{"compound": "monoclinic Sc5As2Se4", "space_group": "C2/m", "method": "linear response in r2SCAN", "electron-phonon coupling λ": 0.18}
{"compound": "Ruddlesden-Popper Sr3Fe2O6", "space_group": "I4/mmm", "method": "r2SCAN+U", "remark": "without scattering by spins", "lattice thermal conductivity along a at 300 K by the Boltzmann equation in r2SCAN+U [W/(m K)]": 5.56, "lattice thermal conductivity along b at 300 K by the Boltzmann equation in r2SCAN+U [W/(m K)]": 5.56, "lattice thermal conductivity along c at 300 K by the Boltzmann equation in r2SCAN+U [W/(m K)]": 4.24, "lattice thermal conductivity in its best direction at 300 K by the Boltzmann equation in r2SCAN+U [W/(m K)]": 5.56, "mean lattice thermal conductivity with one isotope of each element at 300 K by the Boltzmann equation in r2SCAN+U [W/(m K)]": 5.13}
{"compound": "cubic FeCo7", "space_group": "Fm-3m", "method": "r2SCAN, quasi-harmonic to first order", "mean linear thermal expansion at 300 K by r2SCAN [10⁻⁶/K]": 9.51, "mean linear thermal expansion from 300 to 1000 K by r2SCAN [10⁻⁶/K]": 10.2, "mean Grüneisen parameter at 300 K by r2SCAN": 1.63, "thermal pressure coefficient at 300 K by r2SCAN [MPa/K]": 5.72}
{"compound": "wurtz-stannite Ag2HgGeS4(110) slab", "space_group": "Pmn2_1", "method": "r²SCAN", "surface energy [J/m2]": 0.2}
{"compound": "orthorhombic Zr6ON2(013) slab", "space_group": "Pnnm", "method": "r²SCAN", "surface energy [J/m2]": 2.5}
{"compound": "hexagonal Ca2RuGa3(10-10) slab", "space_group": "P6_3/mmc", "method": "r²SCAN", "work function [eV]": 2.7}
{"compound": "monoclinic SnSiTe3", "space_group": "C2/m", "method": "r2SCAN+rVV10", "bulk modulus [GPa]": 22}
{"compound": "CaSnTeO6", "space_group": "P312", "system": "(10-11) surface", "method": "r²SCAN", "remark": "may be polar", "surface energy [J/m2]": 1.2}
{"compound": "rhombohedral Ba3Ta2O8", "space_group": "R-3m", "method": "r2SCANh", "theoretical band gap [eV]": 6.0}
{"compound": "orthorhombic Cd3Te2S", "space_group": "Imm2", "method": "r²SCAN", "density [g/cm³]": 5.46, "energy above competing phases [meV/atom]": 22, "cohesive energy [eV/atom]": 2.41}
{"compound": "Sr3Pd2P3", "space_group": "Cmcm", "method": "r²SCAN", "energy of formation [eV/atom]": -1.1}
{"compound": "alpha-potassium nitrate(210) slab", "space_group": "Pnma", "method": "r²SCAN", "surface energy [J/m2]": 0.2}
{"compound": "tetragonal potassium pentafluoroaluminate (K2AlF5)", "space_group": "P4/mmm", "method": "r²SCAN", "density [g/cm³]": 2.59, "energy above competing phases [meV/atom]": 10, "cohesive energy [eV/atom]": 4.73, "experimental value": "K2AlF5 (K2AlF5-2, orthorhombic Pbcn): density = 2.959 g/cm³ (single crystal, 293 K, X-ray density, single-crystal X-ray diffraction)"}
{"compound": "monoclinic Cd2Si2As3P", "space_group": "C2", "method": "an optimally tuned hybrid (PBE-based)", "tuned share of exact exchange at short range [%]": 24.8, "spread of the Wannier function that it's tuned on [Å²]": 3.51}
{"compound": "orthorhombic Sr2Ti3O8", "space_group": "Cmmm", "method": "G0W0@r2SCAN, with spin-orbit coupling where it matters, at 300 K", "density-of-states mass of the electrons by G0W0 [mₑ]": 1.69}
{"compound": "trigonal LuCuTe2(0001) slab", "space_group": "P3m1", "method": "r²SCAN", "remark": "may be polar", "surface energy [J/m2]": 0.2}